At the HSE06 level, atomic gold adsorbed on suspended monolayer 2H-WSe₂ subjected to 2% equibiaxial tension (remark: a charge is only barely stable) shows a most stable charge with Fermi level in mid gap of 0.00 e, a highest stable charge of 1 e and a lowest stable charge of -1 e.